Calculated properties

Task: estimate the HSE06 ΔSCF on r2SCAN+rVV10 geometries result for an In atom (bonded to 2 O of the surface) of intact adsorbed InCp on a-InGaZnO4 (6.9 OH/nm²) (coverage 0.86 × 10¹⁴ cm⁻²) (remark: not checked against measurements; one small patch, and a learned potential made the glass; the surface is metastable, as it has a lower form; partly dissociated, with a bond stretched by over 18%).
Answer: core-level In 3d5/2 binding-energy shift (relative to In bonded to 5 C in gaseous InCp) -1.05 eV

Q: What does PBEsol ΔSCF on r2SCAN+rVV10 geometries give for a surface In atom (bonded to 5 O, and to Cl of the adsorbate; 1.2 Å below the adsorbate-free surface's top heavy atom) beside the adsorbed product of the step MoO2Cl2 → MoO2Cl* + Cl* on bare (111) slab of bixbyite-phase In2O3 (coverage 0.56 × 10¹⁴ cm⁻²) (remark: its lab check passed, but had no case like this; the product may have lower forms)?
A: The binding energy offset of the indium 3d5/2 photoemission peak from the substrate's own peak is 0.34 eV.